First-principles data

Task: estimate the PBE result for BaSrHfNbO6 (space group F-43m).
Answer: DOS near EF (about ±0.2 eV) 0.228 states/eV per atom

Task: estimate the PBEsol result for Ti3NbSi2Pb2 (space group Pmmm) (at 16 GPa).
Answer: DOS near EF (about ±0.2 eV) 0.669 states/eV per atom

Task: estimate the r2SCAN result for GdIn (space group Pm-3m) (remark: doubtful).
Answer: DOS near EF (about ±0.2 eV) 0.659 states/eV per atom and spin polarisation in the vicinity of the Fermi level 26.70 %

Task: estimate the rev-vdW-DF2 result for Ge2BiGaTe5 (space group R3m).
Answer: DOS near EF (about ±0.2 eV) 0.316 states/eV per atom